DFT results

MgCdSi2SbAs3 (P1, triclinic) by HSE06 → computed band gap 1.47 eV
Ti2W (P-3m1, trigonal) by HSE06 → computed band gap 0.00 eV
InGa3Al2N6 (P-4m2, tetragonal) by WC → computed band gap 1.42 eV
FeAlH6 (R-3, rhombohedral) by HSE06 (remark: doubtful) → computed band gap 2.36 eV